Computed values

1. Ta (Im3̄m, no. 229), shear plane (110), shear direction [001], remaining stresses zero: DFT (r2SCAN) relative change in shear-plane spacing at 1.4% shear strain 0.0 %, relative change in shear-plane spacing at 3.5% shear strain 0.0 %, relative change in shear-plane spacing at 7% shear strain 0.0 %, relative change in shear-plane spacing at 10.5% shear strain 0.1 %, relative change in shear-plane spacing at 14% shear strain 0.9 %
2. AlN (P6₃mc, no. 186), ordered alloy with Y substituting for 1 of 6 Al atoms, wurtzite, charge-neutral Al₅YN₆ supercell, space group P31m, (101̄0)[1̄21̄0] shear, other stress components relaxed: DFT (r2SCAN) relative change in shear-plane spacing at 1.4% shear strain 0.0 %, relative change in shear-plane spacing at 3.5% shear strain 0.1 %, relative change in shear-plane spacing at 7% shear strain 0.4 %, relative change in shear-plane spacing at 10.5% shear strain 0.9 %, relative change in shear-plane spacing at 14% shear strain 1.5 %, relative change in shear-plane spacing at 17.5% shear strain 2.2 %
3. InP (F-43m), under a constant hydrostatic pressure of 4 GPa, in shear on (111) along [11-2], other stresses relaxed, stress and strain counted from the hydrostatic state: DFT (r2SCAN) relative change in shear-plane spacing at 42% shear strain -2.9 %
4. GaAs (F-43m), ordered alloy with P on 1 of 4 As sites, neutral Ga4As3P cell of symmetry P-43m, in shear on (111) along [11-2], other stresses relaxed: DFT (r2SCAN) relative change in shear-plane spacing at 42% shear strain -1.5 %, relative change in shear-plane spacing at 45.5% shear strain -1.8 %, relative change in shear-plane spacing at 49% shear strain -2.1 %
5. Fe (Im3̄m, no. 229), shear plane (110), shear direction [11̄0], remaining stresses zero: DFT (PBEsol) relative change in shear-plane spacing at 1.4% shear strain 0.0 %, relative change in shear-plane spacing at 3.5% shear strain 0.1 %, relative change in shear-plane spacing at 7% shear strain 0.3 %, relative change in shear-plane spacing at 10.5% shear strain 0.7 %, relative change in shear-plane spacing at 14% shear strain 1.3 %, relative change in shear-plane spacing at 17.5% shear strain 2.0 %
6. NiSi (Pnma, no. 62), MnP-type cell with c > a > b, balanced biaxial tensile strain in (100), normal direction unconstrained: DFT (r2SCAN) perpendicular strain ε⊥ at an in-plane biaxial strain of 7% -5.8 %, perpendicular strain ε⊥ at an in-plane biaxial strain of 7.2% -6.1 %, perpendicular strain ε⊥ at an in-plane biaxial strain of 7.5% -6.6 %, perpendicular strain ε⊥ at an in-plane biaxial strain of 8% -7.1 %
7. CoSi₂ (Fm3̄m, no. 225), fluorite-type structure, under a constant hydrostatic pressure of 8 GPa, in shear on (001) along [110], other stresses relaxed, stress and strain counted from the hydrostatic state: DFT (r2SCAN) (remark: past the first instability in r2SCAN) relative change in shear-plane spacing at 28% shear strain -2.0 %, relative change in shear-plane spacing at 31.5% shear strain -1.5 %, relative change in shear-plane spacing at 35% shear strain -0.8 %, relative change in shear-plane spacing at 38.5% shear strain -0.4 %, relative change in shear-plane spacing at 42% shear strain -0.5 %
8. TiN (Fm-3m), in shear on (110) along [1-10], other stresses relaxed: DFT (r2SCAN) (remark: past the first instability in r2SCAN) relative change in shear-plane spacing at 14% shear strain 2.7 %, relative change in shear-plane spacing at 17.5% shear strain 4.3 %, relative change in shear-plane spacing at 21% shear strain 6.1 %, relative change in shear-plane spacing at 24.5% shear strain 8.0 %
9. Si (Fd3̄m, no. 227), ordered alloy with Sn substituting for 1 of 16 Si atoms, neutral Si₁₅Sn supercell, space group F4̄3m, (111)[112̄] shear, all other stress components relaxed: DFT (r2SCAN) relative change in shear-plane spacing at 21% shear strain 0.1 %, relative change in shear-plane spacing at 24.5% shear strain -0.1 %, relative change in shear-plane spacing at 28% shear strain -0.3 %, relative change in shear-plane spacing at 31.5% shear strain -0.6 %, relative change in shear-plane spacing at 35% shear strain -1.1 %, relative change in shear-plane spacing at 38.5% shear strain -1.4 %
10. Al (Fm3̄m, no. 225), (110) biaxial tension, equal in-plane strains, zero out-of-plane normal stress: DFT (r2SCAN) (remark: past the first instability in r2SCAN) perpendicular strain ε⊥ at an in-plane biaxial strain of 14% -6.5 %, perpendicular strain ε⊥ at an in-plane biaxial strain of 16% -7.1 %, perpendicular strain ε⊥ at an in-plane biaxial strain of 18% -7.6 %, perpendicular strain ε⊥ at an in-plane biaxial strain of 20% -8.1 %, perpendicular strain ε⊥ at an in-plane biaxial strain of 22% -8.6 %
11. ZnO (P6₃mc, no. 186), wurtzite, (0001)[11̄00] shear, all other stress components relaxed: DFT (r2SCAN) relative change in shear-plane spacing at 1.4% shear strain 0.0 %, relative change in shear-plane spacing at 3.5% shear strain 0.0 %, relative change in shear-plane spacing at 7% shear strain 0.1 %, relative change in shear-plane spacing at 10.5% shear strain 0.2 %, relative change in shear-plane spacing at 14% shear strain 0.4 %, relative change in shear-plane spacing at 17.5% shear strain 0.4 %
12. Si₃N₄ (P6₃/m, no. 176), isostructural with β-Si₃N₄, shear plane (0001), shear direction [1̄21̄0], remaining stresses relaxed: DFT (r2SCAN) relative change in shear-plane spacing at 1.4% shear strain 0.0 %, relative change in shear-plane spacing at 3.5% shear strain -0.1 %, relative change in shear-plane spacing at 7% shear strain -0.2 %, relative change in shear-plane spacing at 10.5% shear strain -0.5 %, relative change in shear-plane spacing at 14% shear strain -0.9 %, relative change in shear-plane spacing at 17.5% shear strain -1.4 %
13. SiO2 (P3121), α-quartz structure, in biaxial tension in (10-10), equal strains in the plane, free along its normal: DFT (r2SCAN) (remark: past the peak, where the crystal may have given way) perpendicular strain ε⊥ at an in-plane biaxial strain of 23% -10.4 %
14. Al₂Pt (Fm3̄m, no. 225), fluorite structure, (001)[100] shear, other stress components relaxed: DFT (r2SCAN) relative change in shear-plane spacing at 1.4% shear strain 0.0 %, relative change in shear-plane spacing at 3.5% shear strain -0.1 %, relative change in shear-plane spacing at 7% shear strain -0.6 %, relative change in shear-plane spacing at 8.8% shear strain -1.1 %
15. C (Fd3̄m, no. 227), shear plane (110), shear direction [11̄0], remaining stresses zero: DFT (r2SCAN) relative change in shear-plane spacing at 40.2% shear strain -0.9 %, relative change in shear-plane spacing at 42% shear strain -0.8 %, relative change in shear-plane spacing at 45.5% shear strain -0.2 %
16. TaLiO₃ (R3c, no. 161), LiNbO₃-type, equibiaxial tensile strain in the (101̄0) plane, relaxed along the plane normal: DFT (r2SCAN) (remark: past the first instability in r2SCAN) perpendicular strain ε⊥ at an in-plane biaxial strain of 6% -2.4 %, perpendicular strain ε⊥ at an in-plane biaxial strain of 8% -2.9 %, perpendicular strain ε⊥ at an in-plane biaxial strain of 9% -3.2 %, perpendicular strain ε⊥ at an in-plane biaxial strain of 10% -3.5 %